First-principles data

| Compound | Symmetry | System | Theory | Remark | Result | experiment |
|---|---|---|---|---|---|---|
| CdMg3ZnTe5 | Pm | - | PET-OMat-S (machine-learned potential) | - | shear modulus (Hill average) 13.41 GPa; Young's modulus (Hill average) 35.70 GPa; highest zone-centre vibration of the computed cell 269.9 cm⁻¹; energy of mixing from CdZn4Te5 and CdMg4Te5 in the Cm structure 6.352 meV/atom; Poisson's ratio (Hill average) 0.332; longitudinal speed of sound in a polycrystal 3.495 km/s | - |
| Al4InGaTe2Se4 | - | sheet | DFT-PBEsol | doubtful | electron affinity 3.85 eV | - |
| BiInSb2Te6 | Cm | atomically thin sheet, layer number N = 1 | PBE+D3(BJ) | - | mean distance to the nearest neighbour 2.997 Å; height between the outermost atoms 7.417 Å; lattice constant a 4.275 Å; lattice constant b 7.374 Å | - |
| H4AsF | Cmc2_1 | - | PBE+D3(BJ) | - | density 1.064 g/cm³; mean distance to the nearest neighbour 1.335 Å; mean distance from As to its 3 nearest neighbours 1.520 Å | - |
| tetragonal Pt2Si(100) surface | - | 9.8 Å slab | DFT-r2SCAN | doubtful | density of states within about 0.2 eV of the Fermi level 0.408 states/eV per atom | - |
| ordered Al0.75Ga0.25N | Pm-3m | neutral N vacancy defect (next to 4 Al and 2 Ga), supercell of 32 atoms | DFT-PBEsol | - | mean outward shift of the defect site's first shell of neighbours 0.004 Å; largest shift of a host atom 0.155 Å | - |
| VNiSi | F-43m | - | PET-OMat-S (machine-learned potential) | - | formation energy -0.36 eV/atom | - |
| Al3NPAs(11-20) surface | P3m1 | 7.3 Å slab | HSEsol | - | calculated band gap 2.05 eV | - |
| Ti2IrPdSi4 | Pm | - | DFT-PBEsol | - | lattice constant a 4.692 Å; lattice constant b 3.770 Å; lattice constant c 6.413 Å | - |
| B20 MnSi | - | - | DFT-PBEsol | - | formation energy -0.57 eV/atom | formation enthalpy = -14.48 kcal/mol (298 K) |
| PbSi2Ge3(11-20) surface | P3m1 | 8.3 Å slab | PET-OMat-S (machine-learned potential) | - | surface energy 0.69 J/m2 | - |
| MoP | P3m1 | - | rSCAN | - | density of states within about 0.4 eV of the Fermi level 0.365 states/eV per atom | - |
| LiHS | Pmc2_1 | neutral H vacancy defect (site 1 of 2), supercell of 24 atoms | DFT-r2SCAN | - | net spin moment of the cell 0.997 μB; largest spin moment on one atom 0.510 μB | - |
| Zr2AlC MAX phase | P63/mmc | (11-20) surface, 6.5 Å film | DFT (LDA) | - | surface energy 2.22 J/m2 | - |
| Si8GeC5Sn2 | P3m1 | - | MACE-MPA-0 (machine-learned potential) | - | highest zone-centre vibration of the computed cell 852.6 cm⁻¹ | - |
| BiBr3 | C2/m | atomically thin sheet, 2 layers thick | DFT (LDA) | - | electron affinity 4.29 eV | - |
| Sb2S3 | Pnma | - | r²SCAN+D3(BJ) | doubtful: it includes the strain energy of another functional's geometry | formation energy -0.37 eV/atom | formation enthalpy = -151.4 kJ/mol (stibnite, 298.15 K) |
| InS | P-6m2 | atomically thin sheet, 2 layers thick | PET-MAD-S 1.6+D3(BJ) (machine-learned potential) | - | cleavage energy 0.31 J/m2 | - |
| TiAu3(100) surface | I4/mmm | 6.4 Å slab | DFT-PBE | - | surface energy 1.19 J/m2 | - |
| CoRu2Al3 | P-3m1 | - | DFT-PBEsol | - | energy of mixing from RuAl and CoAl in the Pm-3m structure 0.133 meV/atom | - |
| Sc2YAlO6 | Cm | neutral Al antisite on the Sc site (site 2 of 2), 30-atom cell, chemical potentials of the pure elements | DFT-PBEsol | - | formation energy 1.73 eV | - |
| PtNiGe2 | Pmn2_1 | - | PET-MAD-S 1.6 (machine-learned potential) | - | volume 15.0 Å³/atom | - |
| YAlN2 | R-3m | - | revTPSS | doubtful: it includes the strain energy of another functional's geometry | formation energy -1.33 eV/atom | - |
| WSiC2(11-20) surface | R3m | 9.3 Å slab | DFT-r2SCAN | - | density of states within about 0.2 eV of the Fermi level 0.362 states/eV per atom | - |
| Nb2WCN2 | P3m1 | P substituting for N (next to 6 Nb), substituted fraction x = 1/8 | PW91 | doubtful: it includes the strain energy of another functional's geometry | substitution energy 3.14 eV | - |
| Zn3S2Se(100) surface | Imm2 | 5.7 Å slab | DFT-PBEsol | - | electron affinity 3.63 eV | - |
| 1T-PtS2 | - | - | rev-vdW-DF2 | - | lattice constant a 3.579 Å; lattice constant c 5.009 Å | a = 3.54, c = 5.02 Å (CdI2 type (C6)) |
| Sn3GeO8 | Cmmm | neutral O vacancy (site 2 of 3), 24-atom cell, from the pure elements | PBE+D3(BJ) | doubtful: it includes the strain energy of another functional's geometry | formation energy 3.47 eV | - |
| cristobalite-like GeSe2(110) surface | I-42d | 12.2 Å slab | DFT (LDA) | - | ionization energy 6.24 eV | - |
| ordered AlP0.5As0.5(11-20) surface | R3m | 7.9 Å slab | PBE0@PBE | - | calculated smallest direct gap 2.936 eV | - |
| rhombohedral MoS2 | - | atomically thin sheet, layer number N = 1 | LDA (VWN) | - | hole mass (harmonic mean over directions) 0.566 m_e | - |
| Ge5Si | P3m1 | neutral Si interstitial, 24-atom cell, Si-rich | DFT-PBE | doubtful | formation energy 3.14 eV | - |